First-principles data

Formula & Symmetry & Case & Method & Remark & Result \\
\hline
monoclinic HfO₂ & P2₁/c & vacancy-Ca pair (V_O–Ca_Hf), at the O site with 3 Hf neighbors (average distance 2.08 Å), spin moment 0 μB in the 0 charge state and 1 μB in the -1 charge state, with the -1 charge state in a metastable structure & DD-r2SCAN & the host also self-traps holes; such barriers missed their lab check, and real ones can be far lower & Marcus barrier height for hole trapping at the defect with charge -1 2.06 eV \\
beta-Si3N4 & P63/m & B on Si's site next to Si on N's site, on the N site with 3 Si neighbours at a mean 1.73 Å, net spin 1 μB at charge +1 and 0 μB at charge 0 & DD-r2SCAN & the same atoms are lower as another defect; such barriers missed their lab check, and real ones can be far lower & Marcus barrier height for hole trapping at the defect with charge 0 0.31 eV \\
bixbyite In₂O₃ & Ia-3 & vacancy-Hf pair (V_O–Hf_In), In site type: 6 × O at mean 2.19 Å, spin polarization 1 μB at q = +2 and 0 μB at q = +1 & HISS & the pair isn't bound at some charges; the host also self-traps holes; from an extrapolated curve; such barriers missed their lab check, and real ones can be far lower & Marcus barrier height for hole trapping at the defect with charge +1 1.42 eV \\